crystal & symmetry & system & functional & remark & result \\
\hline
Si$_{2}$GeSn & Pmm2 & (001) in-plane biaxial strain of +4.5%, no out-of-plane cell relaxation & GGA-PBEsol & - & lowest zone-center optical phonon frequency (negative if imaginary) 83.61 1/cm \\
Cd3Mg3Se2Te4 & Cm & - & MACE-MPA-0 (machine-learned potential) & without LO-TO splitting & highest-frequency Γ mode without LO–TO splitting 265 1/cm \\
LiSc$_{2}$CSn & P4/mmm & - & r²SCAN & - & R at 589 nm 40.61 %; refractive index n (λ = 589 nm) 2.793; k (589 nm) 2.103; refractive index n (λ = 193 nm) 1.237; k (193 nm) 1.635 \\
TlH$_{2}$N & P2$_{1}$/m & (001) in-plane biaxial strain of +1.5%, no out-of-plane cell relaxation & r2SCAN-L & doubtful: a control may not isolate what it is meant to, or may not be quite as described & hole effective mass (harmonic mean over directions) 0.891 m_0 \\